crystal; symmetry; theory; remark; formation energy [eV per atom]; measured
tetragonal InAl₄P₂As₃; I4̄m2, #119; PBEsol; -; -0.42; -
Ti4Pt5Pd; P4/mmm; HSE06; -; -0.87; -
orthorhombic VRu; Imma, #74; MS2; doubtful: it includes the strain energy of another functional's geometry; -0.26; -
tetragonal AgInMnTe₂; I4̄m2, #119; SevenNet-l3i5 (machine-learned potential); -; -0.07; -
cubic MnIr₂Ga; Fm3̄m, #225; PBEsol; -; -0.31; -
KVCl6; F-43m; PBEsol; -; -1.28; -
triclinic MgBi₄O₈; P1̄, #2; MACE-MPA-0 (machine-learned potential); -; -1.47; -
monoclinic CaAl₂O₄; P2₁/m, #11; LAK; doubtful: it includes the strain energy of another functional's geometry; -3.35; CaAl2O4 (P21/c): formation enthalpy -2326.3 kJ/mol (298.15 K)
rhombohedral Cu₃CdHfO₆; R3m, #160; PBEsol; -; -1.14; -
Ni3Cu5; P4mm; rSCAN; doubtful: it includes the strain energy of another functional's geometry; 0.04; -
SrCaPt6In4; P6/mmm; PBEsol; -; -0.63; -
monoclinic YGa₄; P2₁/m, #11; LDA; doubtful: it includes the strain energy of another functional's geometry; -0.47; -
tetragonal Hf₄Ni₃Zn; P4/mmm, #123; r2SCAN; -; -0.34; -
Pb3Cd2Te5; R-3m; PBEsol; -; -0.32; -
monoclinic CdTeSe₂; C2/m, #12; r²SCAN+D3(BJ); -; -0.28; -
triclinic C₆H₁₀Cl₄N₄Ni; P1̄, #2; r²SCAN+rVV10; -; -0.28; -